Simulation summary

We ran r²SCAN, initial state alone on NiPdSi2 in P21/m (element: Ni) and found that its average Ni 2p3/2 binding energy in the initial-state approximation is 853.49 eV and its maximum Ni 2p3/2 BE difference between sites (initial-state estimate) is 0.00 eV.